formula; case; functional; remark; result
(CH₃)₂NNH₂* → N(CH₃)₂* + NH₂* on NH/Ir(111) (NH precoverage = 7.8 nm⁻²); slab area 1.03 × 10⁻¹⁴ cm² per cell; harmonic transition-state theory on optB88-vdW//rev-vdW-DF2; "the same calculation in rev-vdW-DF2 missed its lab check on clean surfaces' barriers; the layer has a lower arrangement that the search missed; may be too fast, as any rise to the separated fragments isn't counted"; "log10 of the forward rate constant in s⁻¹ (200 °C) 2.8; log10 of the forward rate constant in s⁻¹ (300 °C) 4.2; log10 of the forward rate constant in s⁻¹ (400 °C) 5.2"
reaction Rh(hfac)(CO)2* → Rh(CO)2* + hfac* on Rh(211) precovered with 1.1 hfac per nm²; 1.78 nm² cell, hfac: hexafluoroacetylacetonate; harmonic transition-state theory on RPBE//rev-vdW-DF2; "DFT didn't follow the whole path; may be too fast, as any rise to the separated fragments isn't counted; the reactant is unbound in this method, so this means little"; "log10 of the forward rate constant in s⁻¹ (200 °C) 9.4; log10 of the forward rate constant in s⁻¹ (300 °C) 10.1; log10 of the forward rate constant in s⁻¹ (400 °C) 10.7"
reaction Ni(tmeda)Cl2* → Ni(tmeda)Cl* + Cl* on Al/Ni-terminated NiAl(110) precovered with 6.1 Cl per nm²; 1.64 nm² cell, tmeda: tetramethylethylenediamine; harmonic transition-state theory on rev-vdW-DF2; "this method missed its lab check on clean surfaces' barriers; the barrier may be too high, as the path starts above the reactants' lowest state; the layer rearranges into a higher form than its reference, and a lower one may exist; the search may have missed a lower arrangement of the layer; no saddle was found on the path; may be too fast, as any rise to the separated fragments isn't counted"; "log10 of the forward rate constant in s⁻¹ (200 °C) 7.8; log10 of the forward rate constant in s⁻¹ (300 °C) 8.9; log10 of the forward rate constant in s⁻¹ (400 °C) 9.6"
the reaction Co(acac)3* → Co(CH3C(O)CHC(CH2)O)(acac)2* + H* on Si-terminated CoSi2(111) precovered with 6.1 H per nm²; 1.49 nm² cell, acac: acetylacetonate; harmonic transition-state theory on r²SCAN+rVV10//rev-vdW-DF2; "the same calculation in rev-vdW-DF2 missed its lab check on clean surfaces' barriers; may be too fast, as any rise to the separated fragments isn't counted"; "log10 of the forward rate constant in s⁻¹ (200 °C) 6.7; log10 of the forward rate constant in s⁻¹ (300 °C) 8.1; log10 of the forward rate constant in s⁻¹ (400 °C) 9.2"
the reaction Hf(CH3)2Cp2* → Hf(CH2)(CH3)Cp2* + H* on Hf/N-terminated HfN(100); -; harmonic transition-state theory on rev-vdW-DF2; "this method missed its lab check on barriers; an adsorbed state has a lower form, perhaps behind a barrier; the barrier may be too low, as DFT didn't follow the whole path"; "log10 of the forward rate constant in s⁻¹ (200 °C) 1.6; log10 of the forward rate constant in s⁻¹ (300 °C) 3.4; log10 of the forward rate constant in s⁻¹ (400 °C) 4.6"
O abstraction from HCHO* to give CH₂* and O* on Ru(0001) bearing 1.3 PhEt per nm²; 1.59 nm² cell, PhEt: ethylbenzene; harmonic transition-state theory on optB88-vdW//rev-vdW-DF2; the same calculation in rev-vdW-DF2 missed its lab check on clean surfaces' barriers; "log10 of the forward rate constant in s⁻¹ (200 °C) 3.5; log10 of the forward rate constant in s⁻¹ (300 °C) 5.2; log10 of the forward rate constant in s⁻¹ (400 °C) 6.4; log10 of the backward rate constant in s⁻¹ (300 °C, per site at unit coverages) -4.0"
the reaction (CH3)3CNH2* → CH3C(CH2)(CH3)NH2* + H* on Mo(110) precovered with 1.1 PhMe per nm²; 1.75 nm² cell; harmonic transition-state theory on rev-vdW-DF2; "this method missed its lab check on clean surfaces' barriers; may be too fast, as any rise to the separated fragments isn't counted"; "log10 of the forward rate constant in s⁻¹ (200 °C) 6.8; log10 of the forward rate constant in s⁻¹ (300 °C) 7.7; log10 of the forward rate constant in s⁻¹ (400 °C) 8.4"
splitting of surface-bound Si₂Cl₆ into surface-bound SiCl₂SiCl₃ and one chlorine adatom on the Si termination of C54-TiSi₂(111) precovered with N(CH₃)₂ at an areal density of 3.7 nm⁻²; slab area 1.36 × 10⁻¹⁴ cm² per cell; harmonic transition-state theory on rev-vdW-DF2; "this method missed its lab check on clean surfaces' barriers; the barrier may be too low, as DFT didn't follow the whole path; may be too fast, as any rise to the separated fragments isn't counted"; "log10 of the forward rate constant in s⁻¹ (200 °C) 4.6; log10 of the forward rate constant in s⁻¹ (300 °C) 6.2; log10 of the forward rate constant in s⁻¹ (400 °C) 7.3; log10 of the reaction probability per collision from the gas (300 °C, if the layer doesn't block it) -7.0"
cleavage of AlI₃* into AlI₂* + I* on an Al₃Ti(110) slab terminated by Al and pre-covered by 3.6 N(CH₃)₂ per nm²; slab area 1.4 × 10⁻¹⁴ cm² per cell; harmonic transition-state theory on rev-vdW-DF2; "this method missed its lab check on clean surfaces' barriers; the layer rearranges into a higher form than its reference, and a lower one may exist; the barrier may be too high, as the path starts above the reactants' lowest state; the saddle has no imaginary mode on a rigid slab; may be too fast, as any rise to the separated fragments isn't counted"; "log10 of the forward rate constant in s⁻¹ (200 °C) 0.5; log10 of the forward rate constant in s⁻¹ (300 °C) 2.5; log10 of the forward rate constant in s⁻¹ (400 °C) 3.9"
chlorine transfer from adsorbed Al(N(CH₃)₂)Cl to the Al/Ru-terminated RuAl(110) surface leaving adsorbed Al(N(CH₃)₂); -; harmonic transition-state theory on optB88-vdW//rev-vdW-DF2; the same calculation in rev-vdW-DF2 missed its lab check on barriers; "log10 of the forward rate constant in s⁻¹ (200 °C) 9.0; log10 of the forward rate constant in s⁻¹ (300 °C) 9.5; log10 of the forward rate constant in s⁻¹ (400 °C) 9.9; log10 of the backward rate constant in s⁻¹ (300 °C, per site at unit coverages) 11.3"
reaction CH₂NH* → CH₂* + NH* on Al-terminated D0₂₃-ZrAl₃(110); -; harmonic transition-state theory on rev-vdW-DF2; this method missed its lab check on barriers; "log10 of the forward rate constant in s⁻¹ (200 °C) 3.9; log10 of the forward rate constant in s⁻¹ (300 °C) 5.6; log10 of the forward rate constant in s⁻¹ (400 °C) 6.8; log10 of the backward rate constant in s⁻¹ (300 °C, per site at unit coverages) -6.8; log10 of the reaction probability per collision from the gas (300 °C) 0.0"
adsorbed SiH₂Cl₂ → adsorbed SiH₂Cl + adsorbed Cl on Ni/Si-terminated NiSi(111) bearing 0.6 iPr-dad ligands per nm²; 1.54 nm² cell, iPr-dad: 1,4-diisopropyl-1,4-diazabutadiene; harmonic transition-state theory on RPBE//rev-vdW-DF2; "the path may rise further; only an estimate, as no saddle converged; the reactant is unbound in this method, so this means little"; "log10 of the forward rate constant in s⁻¹ (200 °C) 8.1; log10 of the forward rate constant in s⁻¹ (300 °C) 8.7; log10 of the forward rate constant in s⁻¹ (400 °C) 9.2"